Simulation summary

At the r2SCAN+rVV10 level, PtP2(110) deposited on cubic CdS(110), lattice match 2 shows a separation work of 1.23 J/m², a shortest distance across the interface of 2.47 Å and a dipole-induced potential shift at the interface of 0.109 eV.
At the r2SCAN+rVV10 level, Ru(0001)/VC(110) (rock salt type) shows an ideal work of separation (W_sep) of 5.33 J/m², a work of adhesion (limited to the metal's work of cohesion) of 5.33 J/m², a θc of 49.9 degrees and an interfacial separation of 1.48 Å.
According to r2SCAN+rVV10, I213 Hg3S2Cl2(100) on Pm-3m BaSnO3(100) has a separation work of 0.724 J/m², a shortest distance across the interface of 2.09 Å and a dipole-induced potential shift at the interface of 2.87 eV.
According to r2SCAN+rVV10, NdSF(001) deposited on Si(100) has a separation work of 1.09 J/m², a shortest distance across the interface of 2.32 Å and a dipole-induced potential shift at the interface of -0.425 eV.
According to r2SCAN+rVV10, MgO(100) deposited on ScPtSb(110), lattice match 3 has a separation work of 0.683 J/m², a shortest distance across the interface of 2.13 Å and a dipole-induced potential shift at the interface of -1.52 eV.
At the r2SCAN+rVV10 level, Pt(111)/GeO2(0001) (quartz structure) (remark: this method failed a lab check: a work of adhesion's change between two substrates) shows an ideal work of separation (W_sep) of 0.470 J/m², a work of adhesion (limited to the metal's work of cohesion) of 0.468 J/m² and a θc of 141 degrees.
At the r2SCAN+rVV10 level, Fm-3m CoSi2(111) on Fm-3m Li2O(111) (remark: this method failed a lab check: work of separation) shows a separation work of 0.495 J/m².
According to r2SCAN+rVV10, Mg(0001) deposited on NdPt2(111) has a separation work of 2.36 J/m², a shortest distance across the interface of 2.69 Å and a work function difference (Mg minus NdPt2) of -0.124 eV.
At the r2SCAN+rVV10 level, Pmc21 InGaN2(010) [wurtzite (10-10)] on Pna21 MgSiN2(010) shows a separation work of 2.15 J/m², a shortest distance across the interface of 1.81 Å and a dipole-induced potential shift at the interface of 0.297 eV.
According to r2SCAN+rVV10, WP2(010) deposited on LaSn3(100) has a separation work of 1.50 J/m², a shortest distance across the interface of 2.63 Å and a work function difference (WP2 minus LaSn3) of 1.75 eV.
At the r2SCAN+rVV10 level, GaTe(20-1) deposited on ZnTe(100) shows a separation work of 0.205 J/m², a shortest distance across the interface of 2.88 Å and a dipole-induced potential shift at the interface of -0.552 eV.
According to r2SCAN+rVV10, Rb2SnCl6(110) deposited on InP(110) has a separation work of 0.360 J/m², a shortest distance across the interface of 2.11 Å and a dipole-induced potential shift at the interface of 0.117 eV.
At the r2SCAN+rVV10 level, Ir(111) deposited on BaMg2As2(0001) (remark: this method failed a lab check: work of separation) shows a separation work of 2.17 J/m².
At the r2SCAN+rVV10 level, Sn(100)/CaMoO4(001) (scheelite type) (remark: this method failed a lab check: a work of adhesion's change between two substrates) shows an ideal work of separation (W_sep) of 0.330 J/m², a work of adhesion (limited to the metal's work of cohesion) of 0.331 J/m² and a θc of 116 degrees.
At the r2SCAN+rVV10 level, LiTa3O8(110) deposited on KI(100) shows a separation work of 0.362 J/m², a shortest distance across the interface of 2.59 Å and a dipole-induced potential shift at the interface of 0.122 eV.
At the r2SCAN+rVV10 level, Ni3Si(111) deposited on Ru(0001), lattice match 2 shows a separation work of 4.63 J/m², a shortest distance across the interface of 2.40 Å and a work function difference (Ni3Si minus Ru) of 0.0481 eV.
According to r2SCAN+rVV10, MoO3(100) deposited on Sr2GeSe4(100) has a separation work of 0.593 J/m², a shortest distance across the interface of 2.52 Å and a dipole-induced potential shift at the interface of 3.41 eV.
At the r2SCAN+rVV10 level, hexagonal C(0001) deposited on ScNbO4(010) (remark: this method failed a lab check: work of separation) shows a separation work of 0.336 J/m².
At the r2SCAN+rVV10 level, SrAs(10-10) deposited on Mg3P2(110) shows a separation work of 1.12 J/m², a shortest distance across the interface of 2.70 Å and a dipole-induced potential shift at the interface of -1.21 eV.
At the r2SCAN+rVV10 level, Mg(10-11) deposited on TiO2(100) [P42/mnm] (remark: this method failed a lab check: work of separation) shows a separation work of 1.43 J/m².
According to r2SCAN+rVV10, TaN(10-11) [P-6m2] deposited on BaSe3(101) (remark: this method failed a lab check: work of separation) has a separation work of 3.60 J/m².
At the r2SCAN+rVV10 level, I4/mcm V5Si3(110) on Fm-3m Au(110), fit 2 shows a separation work of 3.36 J/m², a shortest distance across the interface of 2.44 Å and a work function difference (V5Si3 minus Au) of -1.02 eV.
At the r2SCAN+rVV10 level, Ge(110) deposited on BAs(110), lattice match 3 shows a separation work of 1.96 J/m², a shortest distance across the interface of 2.04 Å and a dipole-induced potential shift at the interface of -0.451 eV.
At the r2SCAN+rVV10 level, Fm-3m TiC(100) on P-6m2 WC(10-10) shows a separation work of 3.15 J/m², a shortest distance across the interface of 1.52 Å and a work function difference (TiC minus WC) of -0.885 eV.
According to r2SCAN+rVV10, KZnF3(100) deposited on BaSnO3(110), lattice match 3 has a separation work of 1.53 J/m², a shortest distance across the interface of 1.80 Å and a dipole-induced potential shift at the interface of -0.553 eV.
According to r2SCAN+rVV10, Ta2Si(112) deposited on Au(111) has a separation work of 3.32 J/m², a shortest distance across the interface of 2.45 Å and a work function difference (Ta2Si minus Au) of -1.10 eV.
According to r2SCAN+rVV10, Nb(100) deposited on InGaO3(10-12) (remark: this method failed a lab check: work of separation) has a separation work of 3.33 J/m².
According to r2SCAN+rVV10, Pca21 ZrO2(210) on I-42d CuGaS2(101) has a separation work of 0.987 J/m², a shortest distance across the interface of 1.92 Å and a dipole-induced potential shift at the interface of -1.65 eV.
According to r2SCAN+rVV10, Al(111) deposited on ScB12(110) has a separation work of 2.52 J/m², a shortest distance across the interface of 2.13 Å and a work function difference (Al minus ScB12) of -1.24 eV.
According to r2SCAN+rVV10, IrP3(100) deposited on Si(100) has a separation work of 2.33 J/m², a shortest distance across the interface of 2.28 Å and a dipole-induced potential shift at the interface of 0.476 eV.
At the r2SCAN+rVV10 level, Y2SiO5(10-1) deposited on YF3(010) shows a separation work of 0.954 J/m², a shortest distance across the interface of 2.16 Å and a dipole-induced potential shift at the interface of -0.000615 eV.
According to r2SCAN+rVV10, HfB2(0001) deposited on ilmenite-type CaSnO3(01-12), lattice match 2 (remark: this method failed a lab check: work of separation) has a separation work of 3.21 J/m².